{"compound": "Pm-3m ZrIr3(110) on P213 RuSi(110)", "method": "r2SCAN+rVV10", "remark": "this method failed a lab check: work of separation", "interfacial work of separation [J m-2]": 5.19}
{"compound": "film of SrO2(001) [I4/mmm] on GeSb2Te4(0001) [R-3m]", "method": "r2SCAN+rVV10", "interfacial work of separation [J m-2]": 0.35, "shortest distance across the interface [Å]": 3.28, "interface dipole potential [eV]": -0.13}
{"compound": "film of Ge4As2Te7(0001) [R-3m] on BN(110) [F-43m]", "method": "r2SCAN+rVV10", "interfacial work of separation [J m-2]": 0.37, "shortest distance across the interface [Å]": 3.30, "interface dipole potential [eV]": -0.19}
{"compound": "I4/mmm WSi2(001) on I4/mcm Co2B(101)", "method": "r2SCAN+rVV10", "interfacial work of separation [J m-2]": 4.53, "shortest distance across the interface [Å]": 1.99, "work function difference (film minus the substrate) [eV]": 0.06}
{"compound": "film of Pd4S(001) [P-421c] on Ga2O3(01-12) [R-3c]", "method": "r2SCAN+rVV10", "remark": "this method failed a lab check: work of separation", "interfacial work of separation [J m-2]": 1.85}
{"compound": "film of NbN(100) [Fm-3m] on InGaP2(112) [P-4m2] [zincblende (110)]", "method": "r2SCAN+rVV10", "remark": "this method failed a lab check: work of separation", "interfacial work of separation [J m-2]": 1.28}
{"compound": "ZrSi(111)/Ag(111) interface", "method": "r2SCAN+rVV10", "interfacial work of separation [J m-2]": 2.28, "adhesion work (no more than twice the surface energy of the metal) [J m-2]": 2.28, "wetting angle [degrees]": 33, "interface distance d_int [Å]": 1.46}
{"compound": "film of Sb2S3(100) [Pnma] on CoF2(100) [P42/mnm]", "method": "r2SCAN+rVV10", "interfacial work of separation [J m-2]": 0.36, "shortest distance across the interface [Å]": 2.41, "interface dipole potential [eV]": -1.25}
{"compound": "film of Ni3N(10-11) [P6322] on LaCuO2(11-20) [R-3m]", "method": "r2SCAN+rVV10", "remark": "this method failed a lab check: work of separation", "interfacial work of separation [J m-2]": 1.78}
{"compound": "film of CdTe(110) [F-43m] on Cu3TaS4(110) [P-43m]", "method": "r2SCAN+rVV10", "interfacial work of separation [J m-2]": 0.59, "shortest distance across the interface [Å]": 2.45, "interface dipole potential [eV]": 0.24}
{"compound": "film of GaSb(110) [F-43m] on TiS2(0001) [P-3m1]", "method": "r2SCAN+rVV10", "interfacial work of separation [J m-2]": 0.27, "shortest distance across the interface [Å]": 2.36, "interface dipole potential [eV]": -1.52}
{"compound": "film of AlN(11-20) [P63mc] on Nb2O5(100) [C2/c]", "method": "r2SCAN+rVV10", "interfacial work of separation [J m-2]": 2.65, "shortest distance across the interface [Å]": 1.81, "interface dipole potential [eV]": -1.23}
{"compound": "P42/mnm IrO2(100) on F-43m InAs(110)", "method": "r2SCAN+rVV10", "remark": "this method failed a lab check: work of separation", "interfacial work of separation [J m-2]": 1.73}
{"compound": "film of SrMg(110) [Pm-3m] on GdGaO3(100) [Pnma]", "method": "r2SCAN+rVV10", "remark": "this method failed a lab check: work of separation", "interfacial work of separation [J m-2]": 1.54}
{"compound": "film of AgInSe2(101) [I-42d] on CdGeAs2(101) [I-42d], lattice match 2", "method": "r2SCAN+rVV10", "interfacial work of separation [J m-2]": 0.62, "minimum film–substrate interatomic distance [Å]": 2.58, "interface dipole energy [eV]": 0.63}
{"compound": "Im-3m Nb(110) on Fm-3m NiSi2(110)", "method": "r2SCAN+rVV10", "interfacial work of separation [J m-2]": 4.02, "shortest distance across the interface [Å]": 2.52, "work function difference (film minus the substrate) [eV]": -0.03}